First-principles data

An O atom (bonded to 2 In and 2 Zn at 1.91 to 2.26 Å) in amorphous InGaZnO4 (cooled at 3 K/ps) (defect-free, quenched sample 8) was studied in r2SCAN (remark: such values missed their lab check; a learned potential made the glass), where its ¹⁷O quadrupolar coupling constant C_Q equals -1.79 MHz and its EFG asymmetry parameter η equals 0.38.